With MACE-MPA-0 (machine-learned potential), we obtain for Li3AlGa2S3Se3(010) surface (space group Cm) (16.5 Å slab) a γ_surf of 0.31 J m⁻². With PBEsol, we obtain for the (100) surface of AgAl5 (space group C2/m) (14.0 Å film) a γ_surf of 0.97 J m⁻². With PBE, we obtain for EuAl4(100) surface (space group I4/mmm) (4.3 Å slab) a γ_surf of 0.96 J m⁻². With optB88-vdW, we obtain for the (001) surface of FeNi2 (space group P2/m) (6.0 Å film) (remark: doubtful: it includes the strain energy of another functional's geometry) a γ_surf of 2.59 J m⁻². With SevenNet-l3i5 (machine-learned potential), we obtain for KZn2Ga2(100) surface (space group P4/nmm) (4.4 Å slab) a γ_surf of 0.33 J m⁻². Calculations on hcp Zn(0001) surface (9.9 Å slab) with PBE yield a γ_surf of 0.29 J m⁻². In the lab, the (0001) surface of Zn (P63/mmc) shows a surface energy of 0.575 J/m² (hcp, single crystal, (0001) face, cleavage). With PBE, we obtain for NiAl7(11-20) surface (space group P-6m2) (5.7 Å slab) (remark: doubtful: it includes the strain energy of another functional's geometry) a γ_surf of 1.08 J m⁻². Calculations on Ta3CN2(010) surface (space group Amm2) (18.4 Å slab) with PET-MAD-S 1.6 (machine-learned potential) yield a γ_surf of 3.10 J m⁻². With MACE-MPA-0 (machine-learned potential), we obtain for TiCo2Al2(110) surface (space group I4mm) (4.0 Å slab) a γ_surf of 1.87 J m⁻². With PBE, we obtain for the (11-20) surface of Nb4C3 (space group R3m) (4.7 Å film) (remark: doubtful: it includes the strain energy of another functional's geometry) a γ_surf of 3.01 J m⁻². With r2SCAN+D4, we obtain for the (11-20) surface of CdBe4S3Se2 (space group R3m) (5.4 Å film) (remark: doubtful: it includes the strain energy of another functional's geometry) a γ_surf of 0.55 J m⁻². Calculations on Ti2CN(10-10) surface (space group R-3m) (3.5 Å slab) with PBEsol yield a γ_surf of 3.01 J m⁻². With MACE-MPA-0+D3(BJ) (machine-learned potential), we obtain for A-type Lu2O3(10-11) surface (space group P-3m1) (8.1 Å slab) a γ_surf of 1.28 J m⁻². With WC, we obtain for the (001) surface of rock-salt BaSe (space group Fm-3m) (6.6 Å film) (remark: doubtful: it includes the strain energy of another functional's geometry) a γ_surf of 0.31 J m⁻². With PBEsol, we obtain for ZnSnCTe(11-20) surface (space group R3m) (3.8 Å slab) a γ_surf of 0.31 J m⁻². Calculations on the (010) surface of HfTiN2 (space group Pmmn) (4.4 Å film) with PET-OMAD-S (machine-learned potential) yield a γ_surf of 1.40 J m⁻². Calculations on TiVO4(010) surface (space group Cmmm) (13.0 Å slab) with RPBE (remark: doubtful: it includes the strain energy of another functional's geometry) yield a γ_surf of 0.04 J m⁻². Calculations on BaSrPt2Sb6(110) surface (space group Amm2) (10.6 Å slab) with r²SCAN (remark: doubtful: it includes the strain energy of another functional's geometry) yield a γ_surf of 0.29 J m⁻². With PBE, we obtain for CoAl6(001) surface (space group Immm) (9.8 Å slab) a γ_surf of 0.84 J m⁻². Calculations on tetragonal Fe2As(100) surface (9.2 Å slab) with MACE-MPA-0 (machine-learned potential) yield a γ_surf of 1.15 J m⁻². With PET-OMAD-S (machine-learned potential), we obtain for AgCu2(11-20) surface (space group P-3m1) (4.0 Å slab) a γ_surf of 1.54 J m⁻². Calculations on the (101) surface of L10 NiPt (space group P4/mmm) (4.3 Å film) with MEAM (force field) yield a γ_surf of 1.66 J m⁻². With PET-MAD-S 1.6 (machine-learned potential), we obtain for the (11-20) surface of CuInSSe (space group P3m1) (4.0 Å film) a γ_surf of 0.30 J m⁻². With LAK, we obtain for Si2CGe(110) surface (space group I-42d) (3.5 Å slab) (remark: doubtful: it includes the strain energy of another functional's geometry) a γ_surf of 0.94 J m⁻².